First-principles data

[HSEsol] AgAl23Sn12Te12 [P1]: atomic volume = 29.5 Å³ per atom